## C₁₈H₁₈INOS (space group P1̄, #2)
r²SCAN+rVV10 results
electron occupation of the 2p subshell per nitrogen atom: 2.7
centroid of the occupied N 2p PDOS (E_VBM = 0): -6.28 eV
electron occupation of the 3p subshell per sulfur atom: 3.7
centroid of the occupied S 3p PDOS (E_VBM = 0): -4.40 eV
electron occupation of the 5p subshell per iodine atom: 5.7
centroid of the occupied I 5p PDOS (E_VBM = 0): -0.14 eV

## ReO3-type scandium(III) fluoride
DFT-r2SCAN results
electron occupation of the 3d subshell per scandium atom: 1.0
centroid of the occupied Sc 3d PDOS (E_VBM = 0): -2.01 eV
electron occupation of the 2p subshell per fluorine atom: 5.6
centroid of the occupied F 2p PDOS (E_VBM = 0): -1.27 eV

## CuHgCr4S8 (space group F-43m)
DFT-r2SCAN results
electron occupation of the 3p subshell per sulfur atom: 4.7
occupied S 3p band center relative to the Fermi level: -3.18 eV

## InSb₃F₁₈ (space group P3̄c1, #165)
r²SCAN+rVV10 results
electron occupation of the 5s subshell per indium atom: 0.4
centroid of the occupied In 5s PDOS (E_VBM = 0): -5.45 eV
electron occupation of the 5p subshell per indium atom: 0.5
centroid of the occupied In 5p PDOS (E_VBM = 0): -3.58 eV
electron occupation of the 5s subshell per antimony atom: 0.6
centroid of the occupied Sb 5s PDOS (E_VBM = 0): -6.84 eV

## SeS₂ (selenium disulphide) (space group C2, #5)
r²SCAN+rVV10 results
electron occupation of the 4p subshell per selenium atom: 4.0
centroid of the occupied Se 4p PDOS (E_VBM = 0): -3.00 eV
electron occupation of the 3p subshell per sulfur atom: 4.1
centroid of the occupied S 3p PDOS (E_VBM = 0): -3.47 eV

## Zr2Ta2Ru (space group I4/mmm)
DFT-r2SCAN results
electron occupation of the 4d subshell per zirconium atom: 3.0
occupied Zr 4d band center relative to the Fermi level: -2.02 eV
electron occupation of the 5d subshell per tantalum atom: 4.1
occupied Ta 5d band center relative to the Fermi level: -1.62 eV
electron occupation of the 4d subshell per ruthenium atom: 7.4
occupied Ru 4d band center relative to the Fermi level: -2.41 eV

## Y₂Cu₃In (space group Fmmm, #69)
DFT-r2SCAN results
electron occupation of the 4d subshell per yttrium atom: 2.1
occupied Y 4d band center relative to the Fermi level: -2.15 eV
electron occupation of the 3d subshell per copper atom: 9.7
occupied Cu 3d band center relative to the Fermi level: -3.02 eV
electron occupation of the 5s subshell per indium atom: 1.3
occupied In 5s band center relative to the Fermi level: -6.00 eV

## Sc₆GeSb₂Se₃ (space group C2/m, #12)
DFT-r2SCAN results
electron occupation of the 3d subshell per scandium atom: 1.8
occupied Sc 3d band center relative to the Fermi level: -2.88 eV
electron occupation of the 4s subshell per germanium atom: 1.4
occupied Ge 4s band center relative to the Fermi level: -8.68 eV
electron occupation of the 4p subshell per germanium atom: 3.4
occupied Ge 4p band center relative to the Fermi level: -2.20 eV

## Yb₂Te₄O₁₁ (space group C2/c, #15)
DFT-r2SCAN results
electron occupation of the 5d subshell per ytterbium atom: 1.2
centroid of the occupied Yb 5d PDOS (E_VBM = 0): -3.55 eV
electron occupation of the 4f subshell per ytterbium atom: 13
centroid of the occupied Yb 4f PDOS (E_VBM = 0): -1.61 eV
electron occupation of the 5s subshell per tellurium atom: 1.3
centroid of the occupied Te 5s PDOS (E_VBM = 0): -8.26 eV

## rock-salt YP (space group Fm-3m)
DFT-r2SCAN results
electron occupation of the 4d subshell per yttrium atom: 1.9
electron occupation of the 3p subshell per phosphorus atom: 4.0
occupied P 3p band center relative to the Fermi level: -2.18 eV

## La₄Fe₃In₁₆ (space group P4/mmm, #123)
DFT-r2SCAN results
electron occupation of the 5d subshell per lanthanum atom: 2.4
occupied La 5d band center relative to the Fermi level: -2.30 eV
electron occupation of the 4f subshell per lanthanum atom: 0.1
occupied La 4f band center relative to the Fermi level: -1.28 eV
electron occupation of the 3d subshell per iron atom: 6.7
occupied Fe 3d band center relative to the Fermi level: -2.70 eV

## Ta2Pt2GaAl (space group Pm)
DFT-r2SCAN results
electron occupation of the 4p subshell per gallium atom: 2.6
centroid of the occupied Ga 4p PDOS (E_VBM = 0): -2.61 eV
electron occupation of the 3p subshell per aluminum atom: 2.5
centroid of the occupied Al 3p PDOS (E_VBM = 0): -2.59 eV

## Cd2TeS (space group P3m1)
r²SCAN+rVV10 results
electron occupation of the 3p subshell per sulfur atom: 5.2
centroid of the occupied S 3p PDOS (E_VBM = 0): -2.97 eV

## BaSr3Mg2 (space group P4/mmm)
DFT-r2SCAN results
electron occupation of the 5p subshell per barium atom: 6.0
occupied Ba 5p band center relative to the Fermi level: -14.73 eV

## FeRuAlSi (space group F4̄3m, #216)
DFT-r2SCAN results
electron occupation of the 3d subshell per iron atom: 7.2
occupied Fe 3d band center relative to the Fermi level: -1.32 eV
electron occupation of the 4d subshell per ruthenium atom: 7.7
occupied Ru 4d band center relative to the Fermi level: -2.90 eV
electron occupation of the 3p subshell per aluminum atom: 2.1
occupied Al 3p band center relative to the Fermi level: -4.56 eV

## TlPd₂S₃ (space group P3̄m1, #164)
DFT-r2SCAN results
electron occupation of the 6s subshell per thallium atom: 1.9
centroid of the occupied Tl 6s PDOS (E_VBM = 0): -4.81 eV
electron occupation of the 6p subshell per thallium atom: 1.0
electron occupation of the 4d subshell per palladium atom: 8.8
centroid of the occupied Pd 4d PDOS (E_VBM = 0): -3.19 eV
electron occupation of the 3p subshell per sulfur atom: 4.5